Within B3PW91, ordered Cd₀.₇₅Hg₀.₂₅Te in R3m (+1.5% uniaxial strain parallel to [11̄00]) is found to have a theoretical lowest direct band-gap energy E_dir of 1.086 eV. In experiments on Cd0.75Hg0.25Te (alloy, F-43m), the optical gap is 1.03 eV (film, electrodeposited, annealed at 300 C, optical absorption).
Within hybrid DFT (HSE06), LiO₂Y in R3̄m is found to have a theoretical lowest direct band-gap energy E_dir of 4.991 eV and a median energy of optical transitions of 10.84 eV.
Co₂MnNi₂ in C2/m was studied in PBEsol+SOC, where its net magnetization equals 1.18 μ_B/atom.
Within MACE-MPA-0 (machine-learned potential), ordered Hg₀.₅Zn₀.₅Se in Pna2₁ is found to have a Hill shear modulus of 17.63 GPa, a polycrystalline Young's modulus (Hill) of 47.08 GPa, a frequency of the highest optical mode at Γ in the computed cell of 194.9 cm-1, a Poisson's ratio (Voigt–Reuss–Hill average) of 0.335, a longitudinal sound velocity v_l (polycrystalline) of 3.306 km s⁻¹ and a transverse acoustic velocity v_T in polycrystalline form of 1.646 km s⁻¹.
CuLaMg₂P₃ in P6₃/mmc was studied in DFT (PBEsol), where its B_0 equals 70 GPa.
Within SevenNet-l3i5 (machine-learned potential), In₄NSb₃ in Pmm2 is found to have a V/N of 30.6 A^3/atom.
Al₂Cd₃Se₆ in R3 was studied in SevenNet-0 (machine-learned potential), where its elastic modulus C44 equals 12.17 GPa, its frequency of the highest optical mode at Γ in the computed cell equals 333.6 cm-1, its Poisson's ratio (Voigt–Reuss–Hill average) equals 0.255, its longitudinal sound velocity v_l (polycrystalline) equals 2.980 km s⁻¹, its transverse acoustic velocity v_T in polycrystalline form equals 1.710 km s⁻¹ and its Debye temperature (elastic) equals 184.9 K.
CaYTeSe in R3m was studied in DFT (r2SCAN), where its resistivity ρ at 300 K equals 42.6 μΩ·cm.
O₅Ta₂ in Pmmn (uniaxial [010] strain of +3%, laterally clamped) was studied in r2SCAN+rVV10, where its theoretical band-gap energy equals 2.65 eV. Experimentally, unstrained O5Ta2 (phase not stated) has a band gap of 4.2 eV (300 K).
ordered In₀.₂Ga₀.₈As in I4̄m2 (in the InGa₄P₅ lattice) was studied in DFT (r2SCAN), where its static dielectric constant ε_0 equals 12.2.
CdGaAsS in R3m (+2% biaxial strain in the (0001) plane) was studied in GW (G0W0@HSE06), where its theoretical band-gap energy equals 1.62 eV.
laitakarite (Bi₄Se₃) in R3̄m ((0001) biaxial strain, ε = +2%) was studied in SevenNet-0+D3(BJ) (machine-learned potential) (remark: without LO-TO splitting), where its highest optical phonon frequency at Γ equals 146 cm-1.